Calculated properties

Compound & Case & Theory & Remark & Result \\
\hline
α-cristobalite SiO2(101) with 4.9 single silanols per nm² & reaction O-TaCl4* + Si2H6 → O-TaHCl3* + SiH2(SiH3)Cl (ligand swap with a co-reactant; following O-H* + TaCl5 → O-TaCl4* + HCl; the grafted Ta is bonded to one O and one OH of the surface), 1.63 nm² cell & ωB97M-V//r²SCAN+rVV10 & not checked against measurements & adsorption energy before reaction (negative if bound) -0.51 eV; reaction energy (from the separated reactants to the separated products) 0.58 eV; reaction energy (from the separated reactants to the separated products, at the best site found) 0.42 eV; reaction energy (from the separated reactants to the adsorbed products, before desorption) 0.09 eV; desorption energy of the gaseous product 0.49 eV \\
Cl/Si(001)-(2×1), Cl-covered everywhere but the reaction site & reaction H2S(g) → SH* + H* (dissociative adsorption) at the two atoms of one dimer (bare Si and bare Si), A = 2.36 nm² per surface cell & HSE06-D3(BJ)//r²SCAN+rVV10 with a CCSD(T) cluster correction & not checked against measurements & adsorption energy before reaction (negative if bound) -1.13 eV; reaction energy (from the separated reactants to the product) -2.77 eV \\